With LDA (VWN), we obtain for BiInNb6 (Pm-3) (remark: doubtful: it includes the strain energy of another functional's geometry) a ΔE_mix vs. Pm-3n Nb3In and Pm-3n Nb3Bi of 10.04 meV per atom.